B8 magnesium telluride (ε_biax = +4.5% in the (0001) plane) was studied in hybrid DFT (HSE06), where its relative change in the (0001) interplanar spacing equals -2.441 %. Sb₂Sc₂Se₃Te₃ (space group R3m, #160) (ε_biax = -1% in the (0001) plane) was studied in HSE06+D3, where its relative change in the (0001) interplanar spacing equals 0.664 %.